Simulation summary

AgF₇MgPb (Imma) was studied in r²SCAN, where its net magnetization equals 0.0 μB per atom.